Simulation summary

AlIn2GaAs4 (P-42m), Fe substituting for In, 1 in 8 by DFT (r2SCAN) → lattice constant a 5.839 Å, lattice constant c 5.893 Å, mean distance from the doped site to its 4 nearest neighbours 2.445 Å, change in volume per atom -1.519 %